We ran r²SCAN on NiCo3Hf2Si4 (P-4m2, no. 115) and found that its electronic density of states near the Fermi level (within about 0.4 eV) is 0.432 states/eV per atom, its electron spin polarization in an energy window around E_F is 1.12 % and its maximum atom-resolved spin moment is 0.908 μ_B.
We ran LAK on InNiRh2B (P4/mmm, no. 123) (remark: doubtful: the average over energy may be far from the value at the Fermi level itself, and can even change the other way) and found that its electronic density of states near the Fermi level (within about 0.4 eV) is 0.341 states/eV per atom.